Task: estimate the HSE06 ΔSCF on r2SCAN+rVV10 geometries result for a surface Zn atom (bonded to H and 3 O; 1.0 Å below the adsorbate-free surface's top heavy atom) beside reacted SiHMe3 (split into C3H9Si (on O) and H (on Zn)) on ZnO(0001) (wurtzite, hydroxylated, 5.6 bridging OH/nm²) (coverage 0.92 per nm²) (remark: its lab check passed, but had no case like this; the slab has an unscreened polarization field; the slab's own field lowers the top's lines by roughly 0.2 eV against the substrate's; its calibration, in a metal, may not carry over; other products may be lower).
Answer: Zn 2p3/2 core-level binding energy (CLBE, from the surface's pre-adsorption vacuum level, aligned to one measured peak) 1023.93 eV

Q: What does RPBE//rev-vdW-DF2 give for Ru(dmbd)(CO)3 adsorbed on Ru(10-15) precovered with 5.9 NH per nm² (1.69 nm² cell, dmbd: 2,3-dimethylbutadiene) (remark: the same calculation in rev-vdW-DF2 missed its lab check on clean surfaces; the layer rearranges into a higher form than its reference, and a lower one may exist; an adsorbed state may be short-lived; it may split as it lands; the search may have missed a lower arrangement of the layer)?
A: The change in adsorption energy relative to the clean surface (positive = weaker binding) is 1.60 eV.

Q: What does HSE06 give for a substitutional Bi impurity at the Al site in Al8SbAs7 (F-43m) (an ordered alloy, on the 16e site with 4 As neighbours at a mean 2.48 Å) (remark: spin-orbit coupling matters here, and is left out)?
A: The trap level Et − Ev (+/0) is 0.72 eV and the donor ionization energy (+/0) is 0.94 eV.

Task: estimate the TASK result for an N vacancy near the interface of SiO2 on the polar faces of GaN (5.9 Å into the GaN from interface 2, the N face, (000-1), of GaN against SiO2, at a site bonded to 4 Ga) (remark: one site in one model; not converged with the cell's size; the same calculation in HSE06 missed its lab check).
Answer: defect effective U parameter centered on charge state +2 -0.16 eV

Q: What does ωB97M-V//r2SCAN+rVV10 give for the reaction AlCl3(py)* + 3 H* (on O) → Al vacancy holding 3 H + AlCl3(py)(g) (py = pyridine) at a top Al atom (originally bonded to 3 O) on bare α-Al2O3(0001) (1.37 nm² cell) (remark: not checked against measurements; a state may be metastable)?
A: The energy to desorb the etch product is 2.72 eV.

Task: estimate the HSE06 result for a Pt dopant on a Ti site (Pt_{Ti}) in rutile TiO2 (P4_2/mnm, no. 136) (charge +1, spin 1/2, about C1 symmetry, nucleus: O with 1 Pt at 1.97 Å and 2 Ti at 1.97 to 1.99 Å, 3.87 Å from the atom with the most spin).
Answer: ¹⁷O hyperfine coupling (Axx + Ayy + Azz)/3 -4.80 MHz, uniaxial hyperfine constant b of the oxygen-17 nucleus (A∥ = a + 2b) -13.7 MHz, ¹⁷O quadrupole coupling constant -5.88 MHz, quadrupolar asymmetry parameter ηQ 0.25, spin-up minus spin-down electron count in the atom's Voronoi cell 0.071 electrons and atomic s spin population ρs (PAW sphere) 0.001 electrons

Q: What does r²SCAN give for Cl occupying Si sites at the coincidence-lattice interface of tetragonal WSi2(110) against Ta-terminated TaN(0001) (WC structure) (substituting on the most compressed Si site, one solute atom per 0.71 nm², matched at 4:9 surface cells, rotated by 0.2°, TaN strained by 3.1% and 2.3%) (remark: not checked against measurements; an idealized interface, with no sites tried inside the TaN)?
A: The solute binding energy relative to a substitutional site in bulk WSi2, negative if bound is -0.01 eV.

Q: What does harmonic transition-state theory on r2SCAN+rVV10//rev-vdW-DF2 give for the reaction SiH3Cl* → SiH2Cl* + H* on Si-terminated PtSi(011) (axes b < a < c) precovered with 5.1 F per nm² (1.58 nm² cell) (remark: the same calculation in rev-vdW-DF2 missed its lab check on clean surfaces' barriers; any barrier to entering the layer is left out)?
A: The base-10 logarithm of the reaction probability per incident gas molecule at 300 °C, if not blocked by the layer is -6.0.

Q: What does LAK on r2SCAN geometries give for an O atom (bonded to 4 Zn; 3.28 Å from the defect) at an O vacancy holding one H (charge -1; as H on metal; the missing O was bonded to 2 In and 2 Zn; nearest metals In at 2.2 Å, In at 2.3 Å, Zn at 2.4 Å, Ga at 2.9 Å and Zn at 3.0 Å) in amorphous InGaZnO_x (In/Ga/Zn molar ratio 2/1/3) (remark: such values missed their lab check; a learned potential made the glass; it may ionize in a larger cell; metals trap two of the electrons, and in HSE06 such forms are almost never as stable as charge +1)?
A: The electric quadrupole coupling constant C_Q of the O-17 nucleus is -2.54 MHz.

Task: estimate the HSE06-D3(BJ)//r2SCAN+rVV10 result for the reaction Sc(dmae)3* → Sc vacancy + Sc(dmae)3(g) (dmae = 2-dimethylaminoethoxide) at a top Sc atom (originally bonded to 5 F) on 5-coordinated surface site of ScF3 (100) (1.62 nm² cell) (remark: not checked against measurements; crowded by its periodic images; includes a rearrangement of the surface; the vacancy's form may be peculiar to r2SCAN+rVV10).
Answer: energy to desorb the etch product 7.20 eV

Task: estimate the r²SCAN result for Ta diffusion along the Σ3(112)[1-10] symmetric tilt GB in bcc Mo (remark: this method missed its lab check).
Answer: activation energy for diffusion along [1-10] (including any defect formation energy) 4.14 eV, activation energy for diffusion along [11-1] (including any defect formation energy) 4.04 eV, activation energy in the easiest direction minus the bulk value -0.44 eV and Qgb − Qv + E_seg (minimum over directions, E_seg < 0 for segregation) -0.41 eV

Task: estimate the transition-state theory on r2SCAN+rVV10 result for the reaction Si-O + H2S → Si-SH + H-O of one molecule with one Si-O bond in organosilicate glass (SiCOH) with CH2 as a quarter of its bridges (modelled as Si32C16O48H32) (at one 1.64 Å bond picked for a low transition state, with the attacked Si bonded to 3 O and 1 C, and the leaving O to 2 Si at an angle of 135° to the bond) (remark: not checked against measurements; the glass is a bond-switching model; rough, as the saddle's unstable mode wasn't resolved; no tunnelling or back reaction).
Answer: log10(A/s⁻¹) at 900 °C (ZPE term included in A) 11.2

Q: What does r2SCAN+rVV10 give for the oxygen vacancy near the interface between nitrided SiO2 and the polar faces of 4H-SiC (0.4 Å into the amorphous SiO2 from interface 1, the Si face, (0001), of 4H-SiC against nitrided SiO2, total charge 0, reaction: Si-Si + HF → Si-F + H-Si) (remark: one path at one site in one model; may include a change elsewhere in the stack; not checked against measurements)?
A: The initial-state energy relative to the isolated neutral site and gas-phase HF is -0.42 eV, the TS energy referenced to the separated reactants, neutral site and gas-phase HF is 0.56 eV and the final-state energy, EFS, with the bare neutral site and HF in the gas phase as the energy zero is -1.87 eV.

Q: What does HSE06-D3(BJ)//r2SCAN+rVV10 give for the etch step (*N)3SiF + H(g) → (*N)2SiHF + *N• (H• breaking the Si-N back bond, from the Si side) on amorphous Si3N4 with 4.3 F and 4.3 NH per nm² (at a site with one Si that starts bonded to F at 1.58, N at 1.73, N at 1.77 and N at 1.80 Å, whose 1.80 Å bond breaks, 1.16 nm² cell) (remark: not checked against measurements; one patch of a glass that a learned potential made; one site of one small amorphous model; the surface is metastable, as it has a lower form)?
A: The initial-state adsorption energy Ead (negative for binding) is 0.03 eV.

Task: estimate the rev-vdW-DF2 result for CH2OH adsorbed on Rh(211) precovered with 1.7 (Cp) per nm² (1.78 nm² cell) (remark: the search may have missed a lower arrangement of the layer).
Answer: shortest C–Rh bond length between adsorbate and surface 2.04 Å, shortest O–Rh bond length between adsorbate and surface 2.26 Å, intra-adsorbate C–H bond length 1.10 Å, intra-adsorbate C–O bond length 1.45 Å and intra-adsorbate O–H bond length 0.99 Å

Q: What does RPBE on rescaled r2SCAN geometries give for a freestanding [0001]-oriented nanowire, 0.58 nm in diameter, of Ti (P6_3/mmc, no. 194) (7 atoms per repeat, 300 K, current along the wire) (remark: not checked against measurements; partly reconstructed from the ideal cut; a lower magnetic state may have been missed)?
A: The ballistic conductance Gb with EF shifted by -0.2 eV is 1.16 G₀, the ballistic conductance Gb with EF shifted by -0.1 eV is 0.993 G₀, the ballistic conductance Gb with EF shifted by +0.1 eV is 1.40 G₀ and the ballistic conductance Gb with EF shifted by +0.2 eV is 1.07 G₀.

Q: What does BEEF-vdW + harmonic transition-state theory on rescaled rev-vdW-DF2 geometries and vibrations give for inward diffusion of C at the Si-terminated MnP-type RhSi(011) surface (axes b < a < c, 1.3 C atoms/nm², from its most stable site on the surface to that up to 2.15 Å deep) (remark: not checked against measurements; a lower route may have been missed)?
A: The log10 k (k in s⁻¹) at 200 °C is -3.2, the log10 k (k in s⁻¹) at 300 °C is -0.4 and the log10 k (k in s⁻¹) at 400 °C is 1.6.

Q: What does ωB97M-V//ωB97X-D3(BJ) give for an intermediate of the gas-phase ligand exchange Ir(Me-amd)(CO)2 + SiH3N(CH3)2 → Ir(N(CH3)2)(CO)2 + SiH3N(C(CH3)(NCH3))(CH3) (singlet, with both the old and the new bonds; Me-amd: N,N'-dimethylacetamidinate) (remark: not checked against measurements)?
A: The relative enthalpy at 298 K (vs. separated reactants) is -12.7 kJ/mol.

Task: estimate the PBEsol result for Hf0.5Zr0.5O2 (polar orthorhombic Pca2₁) doped with Ba on 3.12% of the cation sublattice and charge-balanced by vacancies on 1.56% of O sites ((001) film at +1% biaxial strain, one quasi-random Zr16Hf15BaO63 cell, lowest unconstrained path found for polarization reversal in 32 formula units) (remark: not checked against measurements; the path passes a structure below both polar states).
Answer: ferroelectric switching barrier 27.2 meV per formula unit

Q: What does r²SCAN give for Si on Hf's site next to interstitial H in monoclinic HfO2 (P21/c) (net spin 1 μB at charge 0 and 0 μB at charge -1) (remark: one charge is never the lowest (negative U); one vibration describes it poorly; from an extrapolated curve; such values missed their lab check)?
A: The mean number of phonons emitted (Huang–Rhys factor) on relaxing in charge state 0 from the charge -1 geometry is 17.

Task: estimate the binary-encounter-Bethe (BEB) theory on G0W0 levels//ωB97X-D3(BJ) result for gaseous Hf(CH2Ph)Cl3 (name: (benzyl)trichlorohafnium) (remark: not checked against measurements).
Answer: peak total electron-impact ionisation cross-section 31.0 Å² and electron impact energy at maximum σ_ion 70 eV

Q: What does HSE06 give for a Cd dopant on a Si site (Cd_{Si}) in α-quartz SiO2 (charge +1, spin 3/2, about C1 symmetry, nucleus: O with 1 Si at 1.67 Å and 1 Cd at 2.36 Å, 2.78 Å from the atom with the most spin, mean of 2 alike) (remark: a lower, rearranged state exists)?
A: The ¹⁷O hyperfine coupling (Axx + Ayy + Azz)/3 is -16.1 MHz, the uniaxial hyperfine constant b of the oxygen-17 nucleus (A∥ = a + 2b) is -43.8 MHz, the ¹⁷O quadrupole coupling constant is -14.5 MHz, the quadrupolar asymmetry parameter ηQ is 0.54, the spin-up minus spin-down electron count in the atom's Voronoi cell is 0.877 electrons and the atomic s spin population ρs (PAW sphere) is 0.013 electrons.

Q: What does r²SCAN give for F bound to a monovacancy in Os (P6_3/mmc, no. 194) (F next to 3 Os) (remark: not checked against measurements)?
A: The vacancy trapping energy of interstitial fluorine neglecting zero-point energy (positive when trapping is favorable) is 5.31 eV and the ZPE-corrected binding energy of interstitial fluorine to the vacancy (positive for attraction) is 5.35 eV.

Task: estimate the r²SCAN result for O in an interstitial position neighboring a P dopant on a Si site (O_{i}–P_{Si}) in 4H-SiC (4H polytype, charge -1, Cs symmetry, local vibrational mode: the 4th highest of 5, mostly of atoms other than the defect's O and P, in a phonon gap) (remark: its lab check passed, but had no case like this).
Answer: change in harmonic vibrational frequency when carbon-13 replaces one carbon-12 atom 1.88 Å from the defect's phosphorus -12.6 cm-1

Q: What does rev-vdW-DF2 give for an ordered monolayer of the thiol C6H5F9S (R-SH → RS* + H*, R = 1H,1H,2H,2H-perfluorohexyl, H* on a surface anion) on bare (10-10) surface of GaN (3.04 molecules per nm², 1 per cell) (remark: this kind of calculation missed its lab check; such changes were mostly too negative)?
A: The surface-dipole contribution to the work function change on coating (vacuum-level step, no band bending) is 0.86 eV.

Task: estimate the r²SCAN result for a freestanding [100]-oriented nanowire, 0.58 nm in diameter, of HfSi2 (Cmcm, no. 63) (6 atoms per repeat, as Hf2Si4) (remark: magnetic here, unlike the bulk, perhaps spuriously; another spin state competes).
Answer: max. site magnetic moment 0.16 μB, minimum atomic magnetic moment m_min (negative when opposite to the largest moment) 0.01 μB and Σμ_i over all atoms in the 6-atom cell 0.46 μB

Q: What does LDA give for polar orthorhombic (Pca21) Hf0.5Zr0.5O2 with Sr on 6.25% of the cation sites and W on 6.25% of the cation sites (stress-free, one quasi-random Hf14Zr14Sr2W2O64 cell, uniform polarization reversal with oxygen crossing the cation planes, through Pbcm) (remark: not checked against measurements)?
A: The ferroelectric switching barrier is 126.7 meV per formula unit, the energy of the polarization-reversed state with respect to the starting state, for a fixed dopant arrangement is 0.9 meV per formula unit and the Ps along c (ΔP/2) is 67.5 μC/cm².

Q: What does r2SCAN+rVV10 give for the reaction NH2* → NH* + H* (decomposition of an adsorbed fragment; the group's H moves to a surface C atom that is two bonds from its site) at two neighbouring top atoms (C-NH2 and bare C) on otherwise H-covered diamond(111) (0.88 nm² cell) (remark: this method missed its lab check on barriers)?
A: The reaction barrier is 1.36 eV and the reverse barrier is 1.32 eV.

Q: What does rev-vdW-DF2 give for Al(CH3)2Cl on NiAl(110) with mixed Al/Ni termination and a Me-amd precoverage of 3.0 per nm² (1.64 nm² cell, Me-amd: N,N'-dimethylacetamidinate)?
A: The q_ads (Bader) is 0.00 e, the adsorption-induced work function shift Δφ is 0.10 eV and the wavenumber of the stiffest harmonic adsorbate mode is 3032 cm-1.

Task: estimate the optB86b-vdW on r2SCAN geometries result for a Sn dopant on an Al site (Sn_{Al}) in Al2Pt (Fm-3m, no. 225) (rich limits set by the pure elements or spontaneous vacancies, ignoring other compounds) (remark: not checked against measurements).
Answer: Sn impurity formation energy in the Pt-rich limit, referenced to bulk Sn -0.48 eV and Sn impurity formation energy in the Al-rich limit, referenced to bulk Sn 0.85 eV

Task: estimate the r2SCAN+rVV10 result for the band of the torsion of CH3 bonded to N (mixed with the motion of the slab's own bonds; 3 modes per cell) at the reacting site after the step HfCp(NMe2)3 → Hf(C5H5)(NMe2)2* + NMe2* on clean silicon (100) surface with p(2×2) dimer buckling (1.2 nm² cell) (remark: the product may have lower forms; less sure, as it couples to atoms that were held).
Answer: intensity-weighted mean harmonic frequency 360 cm-1 and harmonic frequency with H replaced by D 294 cm-1

Q: What does HSE06 on r2SCAN geometries give for an O atom (bonded to 1 In and 2 Ga; 3.30 Å from the defect) at interstitial H (charge +1; as a hydroxyl; nearest metals Ga at 2.2 Å, In at 2.6 Å, In at 2.6 Å, In at 2.7 Å and In at 2.7 Å) in a-InGaO (In:Ga = 3:1) (remark: such values missed their lab check; a learned potential made the glass)?
A: The electric quadrupole coupling constant C_Q of the O-17 nucleus is 5.62 MHz.